* non-crystalline In–Ga–Zn oxide with [In]:[Ga]:[Zn] = 1:4:1, metal with a share of the trapped electrons at an O vacancy holding one H (charge -1; with two electrons trapped on metals): LAK on r²SCAN geometries (remark: such values missed their lab check; a learned potential made the glass; some sites may ionize in a larger cell; some sites include a lasting rearrangement of the glass; most sites are probably less stable than at charge +1) mean absolute ⁶⁷Zn NQCC (C_Q) across 4 sites where that atom is Zn 21.8 MHz, minimum magnitude of the ⁶⁷Zn quadrupolar coupling constant C_Q over 4 sites where that atom is Zn 12.3 MHz, ⁶⁷Zn C_Q magnitude (max of 4 Zn sites) 37.0 MHz, SD (1σ) of abs(C_Q) for ⁶⁷Zn over 4 Zn sites 11.8 MHz, average magnitude of C_Q(⁷¹Ga) over 31 such Ga sites 25.8 MHz, minimum magnitude of C_Q(⁷¹Ga) over 31 such Ga sites 9.1 MHz